{"compound": "PbSi3C4", "space_group": "P3m1", "system": "Ta_{Pb}, 1 in 4", "method": "GGA-PBE", "cell parameter a [Å]": 3.201, "c [Å]": 10.93, "mean dopant-site bond length (CN = 4) [Å]": 2.067, "relative change in volume per atom [%]": -1.620}
{"compound": "Sc2InN3", "space_group": "P-3m1", "method": "GGA-PBE", "cell parameter a [Å]": 3.255, "c [Å]": 7.870, "ρ [g/cm³]": 5.675, "mean nearest-neighbour (NN) spacing [Å]": 2.273, "average distance from In to its 6 nearest neighbors [Å]": 2.336}
{"compound": "Ta2Nb4CN2", "space_group": "C2", "system": "Pb substituting for Nb (site 1 of 2), 8.33% Pb", "method": "GGA-PBE", "cell parameter a [Å]": 5.412, "unit-cell parameter b [Å]": 9.340, "c [Å]": 4.967, "mean dopant-site bond length (CN = 3) [Å]": 2.472, "relative change in volume per atom [%]": 2.173}
{"compound": "CdZn4S5", "space_group": "Cm", "method": "GGA-PBE", "cell parameter a [Å]": 6.767, "unit-cell parameter b [Å]": 3.907, "c [Å]": 16.27}